Simulation summary

r²SCAN predicts that the F_Al–H_i pair (with F off-center) in aluminium (Al) (Fm-3m, #225) (separated by 2.66 Å, 1 host atom adjacent to both, 3 Al around F, 4 Al around H, 108-site supercell) has a shortest H-Al distance of 1.80 Å.
HSE06 on r²SCAN geometries gives an O atom (bonded to 1 In and 2 Ga; 3.20 Å from the defect) at an O vacancy (charge 0; the missing O was bonded to 2 In and 1 Ga; nearest metals Ga at 1.6 Å, In at 2.0 Å, In at 2.6 Å, In at 2.9 Å and In at 3.7 Å) in non-crystalline In-Ga oxide of metal composition In:Ga = 3:1 (remark: such values missed their lab check; a learned potential made the glass) a quadrupole coupling C_Q of ¹⁷O of 4.16 MHz.
r²SCAN gives wurtzite AlN with Zn on 25% of the cation sites and Zr on 25% of the cation sites (stress-free, one quasi-random Al24Zn12Zr12N48 cell) (remark: the same calculation in r2SCAN+rVV10 missed its lab check) an optical permittivity perpendicular to c of 5.69 and an optical permittivity along c of 5.89.
r²SCAN ΔSCF gives a metal with a share of the trapped electrons at an O vacancy (charge 0) in InGaZnO4 (amorphous, low density, 4.75 g/cm³) (remark: not checked against measurements; a learned potential made the glass; some sites aren't minima in HSE06; some sites include a lasting rearrangement of the glass) a core-level In 3d binding-energy shift (relative to its element's mean in the defect-free film, highest of 32 sites where that is In) of 0.32 eV, a scatter (1σ) of the core-level In 3d binding-energy shift (over 32 sites where that is In) of 0.34 eV, a core-level In 3d binding-energy shift (relative to its element's mean in the defect-free film, mean over the 15 sites where it's bonded to 3 O) of -0.17 eV and a core-level In 3d binding-energy shift (relative to its element's mean in the defect-free film, mean over the 15 sites where it's bonded to 4 O) of -0.30 eV.
RPBE + dilute-defect thermodynamics with r²SCAN vibrations gives Si on Sc's site in ScSi (Cmcm) (remark: not checked against measurements) a log10 of the equilibrium concentration per lattice site at 400 °C (stoichiometric crystal) of -17.8, a log10 of the equilibrium concentration per lattice site at 400 °C (0.2 at.% excess Sc) of -40.7 and a log10 of the equilibrium concentration per lattice site at 400 °C (0.2 at.% excess Si) of -2.7.
HSE06-D3//r²SCAN+rVV10 predicts that AlMe3 adsorbed on amorphous SiO2 with 2.1 OSiMe3 and 2.1 OH per nm² (coverage 0.69 per nm², intact) (remark: not checked against measurements; distant slab atoms move, so it may depend on the cell's size; one small patch, and a learned potential made the glass; the surface is metastable, as it has a lower form) has an adsorption energy (against half a free Al2Me6 molecule) of -0.60 eV.
LAK + Landauer transport gives Al substituting for Si at the (011) twin boundary in C54 TiSi2 (0.88 solute atoms per nm², with a the shortest axis and c the longest) (remark: the same calculation in r2SCAN missed its lab check on pure metals' clean boundaries; the solute hardly binds there; the solute's site lies off the boundary plane; may not be converged) a specific resistance added to the clean boundary's of 0.011 fΩ m², a specific resistance of 0.825 fΩ m², a mean electron reflection probability of 33.7 % and a Landauer conductance per area of 0.4081 ×10¹⁵ S/m².
optB88-vdW//rev-vdW-DF2 gives Al(N(CH3)2)2Cl on the Al termination of RuAl(100) (remark: the same calculation in rev-vdW-DF2 missed its lab check) an adsorption energy (negative if bound) of -3.27 eV and a formation energy (against Al(s), CH4(g), NH3(g), HCl(g) and H2(g)) of -1.40 eV.